DFT results

crystal & symmetry & system & theory & remark & result \\
\hline
amorphous In-Ga-Zn oxide (In:Ga:Zn = 4:2:3) & - & Zn atom (neighbours O at 1.93, 1.97, 2.05 and 2.05 Å; nearest metal Ga at 3.16 Å; 2.48 Å from the defect) at interstitial H (charge +1; as a hydroxyl; nearest metals Zn at 2.4 Å, Zn at 2.5 Å, Zn at 2.6 Å, In at 2.8 Å and In at 3.6 Å) & r2SCAN ΔSCF & not checked against measurements; a learned potential made the glass; includes a lasting rearrangement of the glass; without the cell's charged background, about 0.2 eV higher per unit of positive charge & core-level Zn 2p binding-energy shift (relative to its element's mean in the defect-free film) 0.19 eV \\
bare Mo(110) versus α-cristobalite SiO2(101) with 4.9 Si-H per nm² & - & initial uptake of MoCl5 after the inhibitor aniline (100 Pa; a full layer wherever it stays), precursor at 10 Pa & transition-state theory on r2SCAN+rVV10 (no better than guessing on published processes) & this method missed its lab check on sticking probabilities; first steps on ideal surfaces, not a film's selectivity; the limits are for a further step that takes 1 s or no time; this approach missed its lab check on selectivity & lower limit of log10 of the uptake rate on Mo(110) over that on H-terminated cristobalite (250 °C) 9; lower limit of log10 of the uptake rate on Mo(110) over that on H-terminated cristobalite (400 °C) 6.3; lower limit of log10 of the uptake rate on Mo(110) over that on H-terminated cristobalite (550 °C) 5.1; upper limit of log10 of the uptake rate on Mo(110) over that on H-terminated cristobalite (250 °C) 13.2; upper limit of log10 of the uptake rate on Mo(110) over that on H-terminated cristobalite (400 °C) 11.3; upper limit of log10 of the uptake rate on Mo(110) over that on H-terminated cristobalite (550 °C) 10.1 \\
gas-phase reaction GeH → Ge + H & - & - & a collision-limit estimate on CCSD(T)//PBE0-D3(BJ) & not checked against measurements & log10 of an upper bound on the high-pressure rate constant in s⁻¹ (200 °C) -15.0; log10 of an upper bound on the high-pressure rate constant in s⁻¹ (300 °C) -9.7; log10 of an upper bound on the high-pressure rate constant in s⁻¹ (400 °C) -6.1 \\
O$_{3}$/Cu(111), clean surface & - & molecularly adsorbed at 1.14 per nm² & rev-vdW-DF2 & the same calculation in r2SCAN+rVV10 missed its lab check; at best metastable, as a reacted form is lower in r2SCAN+rVV10 & adsorption energy (negative if bound) -2.42 eV \\
α-AlF$_{3}$(01$\bar{1}$2) + 1 AlF$_{3}$ & - & reaction AlI2* + F* → AlFI2(g) at the added Al atom (originally bonded to 5 F), simulation cell with a 1.92 nm² cross-section parallel to the surface & RPBE//r2SCAN+rVV10 & not checked against measurements; a state may be metastable & desorption energy of the etch product 1.15 eV \\
bare (0001) face of ruthenium & - & reaction [CHO2]* + HfCp(NMe2)3 → NMe2* + [CHO2]Hf(C5H5)(NMe2)2* (HfCp(NMe2)3 = (cyclopentadienyl)tris(dimethylamido)hafnium) at a full inhibitor layer of HCOOH (bound by HCOOH → CHO2* + ½ H2; 7.6 per nm²), surface cell area 1.57 nm², p = 10 Pa & transition-state theory on rev-vdW-DF2//r2SCAN+rVV10 & not checked against measurements; a surface atom is drawn up, over an unknown barrier; from a constrained structure, not a true saddle; its electronic state is in doubt; with estimated vibrations & log10 of the rate constant of the reaction from the adsorbed state in s⁻¹ (250 °C) -32.7 \\
(101) surface of α-cristobalite SiO$_{2}$ with 4.9 Q³ silanols/nm² & - & band of the Hf-N stretch of N bonded to two C and Hf (mixed with the rock of CH3 bonded to C; skeletal bend at N bonded to two C and Hf; the highest in wavenumber of 3 such; one mode per cell) at the reacting site after the step O-H* + Hf(NEtMe)4 → O-Hf(NEtMe)3* + HNEtMe, cell covering 1.6 square nanometres & rev-vdW-DF2 & the product may have lower forms & mean length of the stretching bonds 2.029 Å \\
amorphous InGaZnO4 & - & O atom (bonded to 1 In, 2 Ga and 1 Zn; to 2 Ga and 1 Zn without the defect; 2.32 Å from the defect) at interstitial H (charge -1; as a hydroxyl; nearest metals Zn at 2.3 Å, Zn at 2.5 Å, Ga at 2.6 Å, Zn at 2.6 Å and Ga at 2.7 Å) & r2SCAN & such values missed their lab check; a learned potential made the glass; metals trap two of the electrons, and in HSE06 such forms are almost never as stable as charge +1 & quadrupole coupling C_Q of ¹⁷O 2.94 MHz; field-gradient asymmetry η 0.80 \\
Gd-doped monoclinic Hf$_{0.5}$Zr$_{0.5}$O$_{2}$ (P21/c) with Gd on 6.25% of cation sites and charge-compensating vacancies on 1.56% of O sites & - & ε$_{xx}$ = ε$_{yy}$ = -2% referred to the polar phase's (001) plane, this phase's own lowest-energy orientation, one SQS realization, Hf$_{15}$Zr$_{15}$Gd$_{2}$O$_{63}$ & r2SCAN+rVV10 & - & mean Born effective charge of Gd 3.96 e; mean Born effective charge of Hf 5.15 e; mean Born effective charge of Zr 5.24 e; mean Born effective charge of O -2.60 e \\
step in which adsorbed CCHCHCHCHO and adsorbed O react to give adsorbed CCHCHCHCO and adsorbed OH on Ni(111) & - & - & rev-vdW-DF2 & - & C-H distance in the transition state (breaking bond) 1.42 Å; H-O distance in the transition state (forming bond) 1.26 Å; magnitude of the transition state's imaginary frequency (rigid slab) 1554 cm-1; net Bader charge on the adsorbate in the transition state -1.70 e; zero-point correction to the forward barrier -0.17 eV \\
amorphous form of Ga$_{2}$O$_{3}$ & - & Ga atom (bonded to 4 O; 2.58 Å from the defect) at an O vacancy holding one H (charge +1; as H on metal; the missing O was bonded to 3 Ga; nearest metals Ga at 1.7 Å, Ga at 2.5 Å, Ga at 2.6 Å, Ga at 3.6 Å and Ga at 3.6 Å) & LAK on r2SCAN geometries & such values missed their lab check; a learned potential made the glass; includes a lasting rearrangement of the glass & quadrupole coupling C_Q of ⁷¹Ga 17.6 MHz \\
gas-phase reaction BiMe2(OMe) → BiMe2 + OMe & - & - & PBE0-D3(BJ) & - & Bi-O distance to the leaving ligand in the reactant 2.079 Å; total Wiberg-Mayer bond order to the leaving ligand 0.73; relaxed force constant of the bond that breaks 253 N/m; Bader charge on the leaving ligand in the reactant -0.61 e; electronic dissociation energy to unrelaxed fragments 263 kJ/mol \\
hydroxylated wurtzite ZnO(0001), with 5.6 bridging OH per nm² & - & surface Zn atom (bonded to 4 O, and to N of the adsorbate; 0.7 Å below the adsorbate-free surface's top heavy atom) beside the adsorbed product of the step O-H* + Sn(NMe2)4 → O-Sn(NMe2)3* + HNMe2, coverage 0.92 per nm² & PBEsol ΔSCF on r2SCAN+rVV10 geometries & its lab check passed, but had no case like this; the slab has an unscreened polarization field; the slab's own field lowers the top's lines by roughly 0.2 eV against the substrate's; its calibration, in a metal, may not carry over; the product may have lower forms & core-level Zn 2p3/2 binding energy (from the vacuum level of the adsorbate-free surface, calibrated to one measured line) 1024.06 eV \\
amorphous Al$_{2}$O$_{3}$ with 7.2 OH/nm² & - & reaction Mo(cht)(CO)3 → Mo(cht)(CO)2* + CO (Mo(cht)(CO)3 = tricarbonyl(cycloheptatriene)molybdenum), surface cell area 1.11 nm², p = 10 Pa & transition-state theory on r2SCAN+rVV10 & this method missed its lab check on sticking probabilities; one patch of a glass that a learned potential made; the slab has a lower form & log10 of the net rate per site in s⁻¹, ignoring competing reactions (150 °C) -5.4; log10 of the net rate per site in s⁻¹, ignoring competing reactions (250 °C) -4.8; log10 of the net rate per site in s⁻¹, ignoring competing reactions (350 °C) -4.3; log10 of the net rate per site in s⁻¹, ignoring competing reactions (450 °C) -4.0 \\
initially bare rutile TiO2(110), after adsorbing 7.8 HCl per nm² & - & removal of one surface atom as H2O(g), 1.15 nm² cell & rev-vdW-DF2//r2SCAN+rVV10 & not checked against measurements; a rebuilt layer, which a real surface needn't reach; an upper bound; sensitive to the slab's thickness & removal energy (at the easiest site found, with any ligands taken from the surface) 0.74 eV \\
bare Mo(110) & - & C atom (bonded to H and 2 C, and to 2 Mo of the surface) of intact adsorbed PhSH, coverage 0.89 per nm² & RPBE ΔSCF on r2SCAN+rVV10 geometries & its lab check passed, but had no case like this; at best metastable, as a reacted form is lower & core-level C 1s binding energy (from the Fermi level, calibrated to one measured line) 284.63 eV \\
oxygen vacancy (V_O) in amorphous indium gallium oxide with In:Ga = 1:2 & - & realization no. 7 of the 180-atom cell & r2SCAN & a learned potential made the glass; not checked against measurements; the RPA puts such levels lower in energy & transition level below conduction band (+2/0, between each charge's most stable site) -0.29 eV \\
gaseous IrOCl3⁻ & - & doublet, anion of: trichlorooxoiridium & ωB97X-D3(BJ) & a ground state's spin is unsure & largest Cl-Ir-O angle 146 degrees \\
hexagonal AlTi$_{2}$N & P6$_{3}$/mmc & interstitial hydrogen diffusion & PBEsol on rescaled r2SCAN geometries & not checked against measurements & migration barrier for diffusion within the (001) plane (without zero-point energy) 0.39 eV; migration barrier for diffusion within the (001) plane (with zero-point energy from r2SCAN) 0.43 eV \\
trigonal Al$_{3}$Ni$_{2}$ & P$\bar{3}$m1 & bound H–vacancy pair, with the vacancy on the Al site,, lowest in energy of the symmetry-distinct Al sites, H–Ni coordination number 1 & r2SCAN & not checked against measurements; includes the vacancy's move to another kind of site & binding energy of interstitial H to the vacancy (positive if they attract, without zero-point energy) 0.80 eV; binding energy of interstitial H to the vacancy (positive if they attract, with zero-point energy) 0.85 eV \\
amorphous Ga-Zn oxide (Ga:Zn = 5:1) & - & O atom (bonded to 3 Ga; 3.53 Å from the defect) at interstitial H (charge -1; as a hydroxyl; nearest metals Zn at 2.4 Å, Ga at 2.4 Å, Ga at 2.9 Å, Ga at 3.1 Å and Ga at 3.6 Å) & LAK on r2SCAN geometries & such values missed their lab check; a learned potential made the glass; metals trap two of the electrons, and in HSE06 such forms are almost never as stable as charge +1; includes a lasting rearrangement of the glass & quadrupole coupling C_Q of ¹⁷O 5.16 MHz \\
amorphous HfO2 with 6.7 OH per nm² & - & reaction OH* + EtSH → SEt* + H2O (EtSH = ethanethiol), 1.19 nm² cell & r2SCAN+rVV10 & this method missed its lab check on barriers; an approximate top, which may be no true saddle; one patch of a glass that a learned potential made & activation barrier (from the adsorbed state) 0.37 eV; transition-state energy (relative to the separated reactants) -0.59 eV \\
gaseous ZnH(NiPr2) & - & - & PBE0-D3(BJ) & - & Zn-H distance (centre to ligand) 1.506 Å; Zn-N distance (centre to ligand) 1.816 Å; intrinsic atomic orbital charge on the central Zn 1.17 e; Bader charge on the central Zn 0.87 e \\
interstitial oxygen near the interface of SiO$_{2}$ on Si$_{3}$N$_{4}$ & - & 5.5 Å from interface 1 in a-SiO$_{2}$, bonded to 2 Si for q = 0 and to 2 Si for q = -2 & HSE06 & one site in one model & net spin moment (charge state -1) 1 μB; length of the O atom's shortest bond, to Si (charge state -1) 1.661 Å; intrinsic atomic orbital (IAO) charge of the O atom (charge state -1) -0.55 e; largest Hirshfeld spin of one atom, on O (charge state -1) 0.82 μB \\